{"compound": "freestanding (100)-oriented tetragonal ZrO2 (P42/nmc) thin film with a thickness of 8 cation layers", "system": "Miller indices referred to a 3.6 × 3.6 × 5.2 Å cell, under +1.5% biaxial strain, clean surfaces", "method": "HSE06 on r2SCAN+rVV10 geometries", "remark": "not checked against measurements", "energy of the bulk counterpart under the same strain above the strain-free bulk P21/c phase [meV per cation]": 110.8}
{"compound": "freestanding HfO2 membrane with (011) faces and 8 cation layers, derived from the polar oIII polymorph (Pca2_1)", "system": "polar axis ∥ c, biaxial strain ε = -3%, uncapped", "method": "r2SCAN+rVV10", "remark": "not checked against measurements", "energy of the bulk counterpart under the same strain above the strain-free bulk P21/c phase [meV per cation]": 125.4}